DFT results

PBE predicts that La3YZr4O14 (space group R-3m) (remark: doubtful) has a hole effective mass (harmonic mean over directions) of 0.831 m_0.

r2SCAN predicts that the (010) surface of TiPtSiGe (space group Pmc21) (13.1 Å film) (remark: doubtful: it includes the strain energy of another functional's geometry) has a surface formation energy of 1.51 J/m².

PBEsol predicts that the (110) surface of AuGaAl (space group P4mm) (12.9 Å film) has a surface formation energy of 0.82 J/m².

PBEsol predicts that NiAs-type SnCu (space group P63/mmc) has a ΔH_f of -0.07 eV/atom.

PBEsol gives a neutral Si-site vacancy (V_Si) (next to 3 Ge, 5 Mo and 2 Si) in Mo3GeSi5 (space group Fmm2) (27-atom cell) a density of electronic states g(E) within roughly 0.4 eV on either side of the Fermi level of 0.405 states/eV per atom.

PBEsol gives the (110) surface of LuScP2 (space group P4/mmm) (5.4 Å film) (remark: doubtful: it includes the strain energy of another functional's geometry) a surface formation energy of 0.90 J/m².

PBE+D3(BJ) gives an atomically thin sheet of AgP2BiSe6 (space group R-3) (4 layers) a cleaving energy of 0.38 J/m².

PBE gives the (10-10) surface of TaMoN2 (space group P-3m1) (7.5 Å film) a density of electronic states g(E) within roughly 0.2 eV on either side of the Fermi level of 0.430 states/eV per atom.

PBE predicts that the (100) surface of PdBiSb (space group P-1) (8.0 Å film) has a work function Φ of 4.45 eV.

LDA gives the (100) surface of Sc2InAl2N5 (space group C2/m) (8.8 Å film) (remark: doubtful: it includes the strain energy of another functional's geometry) a surface formation energy of 3.02 J/m².

PBEsol gives Ag2CuSn (space group Pm) a density of electronic states g(E) within roughly 0.2 eV on either side of the Fermi level of 0.272 states/eV per atom, a polycrystalline shear modulus in the Voigt-Reuss-Hill approximation of 29.23 GPa, a Hill-averaged Young's modulus of 80.42 GPa, an isotropic Poisson ratio (VRH) of 0.375, a polycrystalline longitudinal elastic wave velocity v_l of 3.861 km s⁻¹ and a transverse wave speed c_T in a polycrystalline solid of 1.724 km s⁻¹.

Experiment gives Al2S3 (P61) a formation enthalpy of -172.9 kcal/mol, or -1.5 eV/atom (298 K, combustion microbomb calorimetry). r2SCAN predicts that dialuminum trisulfide (space group R-3c) (remark: doubtful: it includes the strain energy of another functional's geometry) has a ΔH_f of -1.22 eV/atom.

PBE+D3(BJ) predicts that S-site P (P_S) (site 2 of 2) in Sn5S4Se6 (space group P-3m1) (25% P) has a unit-cell parameter a of 3.831 Å, a c-axis length of 28.30 Å, an average distance from the impurity site to the 3 nearest atoms of 2.540 Å and a relative change in volume per atom of -1.213 %.

PBEsol gives InSn (space group C2/m) a minimum interatomic distance of 3.299 Å.

rev-vdW-DF2 gives Nb2WMoS8 (space group P-6m2) (remark: doubtful) a density of electronic states g(E) within roughly 0.4 eV on either side of the Fermi level of 0.361 states/eV per atom.

PET-OMAD-S (machine-learned potential) gives TaRu3 (space group Pm-3m) a volume per atom of 14.3 Å^3/atom.